First-principles data

| Crystal | Symmetry | Functional | Computed band gap [eV] |
|---|---|---|---|
| Na2Ca2TeO6 | C2/m | DD-r2SCANH with spin-orbit coupling | 6.3 |